DFT results

At the HISS level, a Ga vacancy near the interface between Al<sub>2</sub>O<sub>3</sub> and As-terminated In<sub>0.5</sub>Ga<sub>0.5</sub>As(001) (5.4 Å into In<sub>0.5</sub>Ga<sub>0.5</sub>As from interface 2, lower As-terminated (001) In<sub>0.5</sub>Ga<sub>0.5</sub>As against Al<sub>2</sub>O<sub>3</sub>, site bonded to 4 As) (remark: one site in one model; shallow levels aren't counted; the defect moves or rebonds away from this site; includes a wider rearrangement of the stack) shows an energetically favoured charge state with E<sub>F</sub> at the top of the In<sub>0.5</sub>Ga<sub>0.5</sub>As valence band of 1 e and a stable charge state at the CBM of In<sub>0.5</sub>Ga<sub>0.5</sub>As of -1 e.
At the r²SCAN molecular dynamics level, the recoil ejection of SiF2(OH) from the surface of rearranged form of amorphous SiO2 with OH, then modified (added HF: 4.1 per nm²) (kick along the outward normal to the group SiF2(OH) as a whole, which has 1 Si-O bond to the surface and whose Si lies 2.76 Å below the highest atom, 1.45 nm² cell at 0 K, one trajectory after a recoil of 15.33 eV) (remark: a learned potential made the glass) shows a kinetic energy of SiF<sub>2</sub>(OH) along the surface normal at t = 131.8 fs of 0.26 eV, a kinetic energy of SiF<sub>2</sub>(OH) along the surface normal at t = 200.8 fs of 0.21 eV, a kinetic energy of SiF<sub>2</sub>(OH) along the surface normal at t = 271.3 fs of 0.21 eV, a kinetic energy of SiF<sub>2</sub>(OH) along the surface normal at t = 343.3 fs of 0.20 eV, a kinetic energy of SiF<sub>2</sub>(OH) along the surface normal at t = 418.3 fs of 0.18 eV and a kinetic energy of SiF<sub>2</sub>(OH) along the surface normal at t = 494.8 fs of 0.17 eV.
At the rev-vdW-DF2 level, the reaction SiH4* → SiH3* + H* on Si-terminated CoSi2(111) precovered with 0.7 iPr-dad per nm² (1.49 nm² cell, iPr-dad: 1,4-diisopropyl-1,4-diazabutadiene) (remark: not checked against measurements) shows a reaction energy E<sub>rxn</sub>, non-interacting separate adsorbates of -1.05 eV.
According to HSE, Sb on Sn's site next to Zn on Sn's site in rutile SnO2 (P42/mnm) (in its lowest form at each charge) (remark: not checked against measurements) has a relaxation volume of the defect with charge 0 of -0.8 Å^3.
At the r²SCAN level, a substitutional Bi dopant next to a substitutional N dopant in alpha-germanium (ground-state structure at each charge state q) shows a P<sub>min</sub> (q = 0), lowest principal value of the elastic dipole tensor P<sub>ij</sub> (P > 0 for expansion) of -9.0 eV, an intermediate eigenvalue of the elastic dipole tensor in charge state 0 (positive for lattice expansion) of -9.0 eV and a largest principal value of the elastic dipole tensor in charge state 0 (positive for lattice expansion) of 8.7 eV.
According to r²SCAN, Ge migration by the interstitial mechanism in V2N (P-31m) has a Bader charge of Ge in the lowest-energy configuration of -1.15 e, a local magnetic moment on Ge in the most stable configuration of 0 Bohr magnetons, a relaxation volume in the lowest-energy state of 18.2 Å^3 and a d<sub>min</sub>(Ge-V) in the lowest-energy configuration of 2.26 Å.
At the r²SCAN+rVV10//rev-vdW-DF2 level, the reaction (CH3)2NNH2* → CH3N(CH2)NH2* + H* on Ir(111) precovered with 1.9 (MeCp) per nm² (1.61 nm² cell) (remark: the same calculation in rev-vdW-DF2 missed its lab check on clean surfaces' barriers; any barrier to entering the layer is left out) shows an apparent activation energy relative to the gas-phase reactant of -0.82 eV.
According to r²SCAN with semicore states, an O atom (bonded to 2 Ga and 1 Zn at 1.83 to 1.93 Å) in amorphous Ga-Zn-O with Ga:Zn = 5:1 (quenched structure 4, no defects) (remark: such values missed their lab check; a learned potential made the glass) has an oxygen-17 quadrupolar coupling C_Q of 4.82 MHz.